Calculated properties

Task: estimate the harmonic transition-state theory on r2SCAN+rVV10//rev-vdW-DF2 result for the dissociation of Ta((CH3)3CNH)(NH3)* into Ta(NH3)* and (CH3)3CNH* on N-terminated ε-TaN(10-11) (remark: the same calculation in rev-vdW-DF2 missed its lab check on barriers).
Answer: log10 kf(200 °C) in s⁻¹ 2.7, log10 kf(300 °C) in s⁻¹ 4.5, log10 kf(400 °C) in s⁻¹ 5.8 and base-10 logarithm of the per-site reverse rate constant in s⁻¹ at 300 °C and unit coverages 4.9

Q: What does ωB97M-V without VV10//ωB97X-D3(BJ) give for gaseous CHI2 (name: diiodomethyl radical) (remark: not checked against measurements)?
A: The static isotropic electronic polarizability α_iso is 12.3 Å^3.

Q: What does PBEsol at r2SCAN's lattice give for N on O's site next to N on O's site in Si2N2O (Cmc21) (charge +2, C1 but nearly Cs symmetry, local vibrational mode: the highest of 2, mainly a stretch of N-N) (remark: its lab check passed, but had no case like this)?
A: The ν_harm is 1353 cm⁻¹.

Q: What does B2GP-PLYP-D3(BJ)//ωB97X-D3(BJ) give for the gas-phase ion-pair formation e⁻ + iPrCpH → C8H11⁺ (SMILES C[C](C)C1=CC=CC1) + H⁻ + e⁻ (parent molecule: 1-isopropylcyclopentadiene) (remark: not checked against measurements)?
A: The 0 K thermochemical threshold energy is 8.91 eV.